First-principles data

Calculations on an O vacancy near the interface of monoclinic HfO₂(001) on amorphous SiO₂ (mixed Hf/Si coordination (1 Hf, 1 Si), 0.6 Å inside a-SiO₂ from interface 2) with HSE06 (remark: one site in one model; one charge is only metastable; this method missed its lab check) yield a transition level above valence band of monoclinic HfO2 (-1/-2) of 5.81 eV, a transition level below conduction band of monoclinic HfO2 (-1/-2) of -0.13 eV, a transition level above valence band of amorphous SiO2 (-1/-2) of 6.42 eV and a transition level below conduction band of amorphous SiO2 (-1/-2) of 1.05 eV.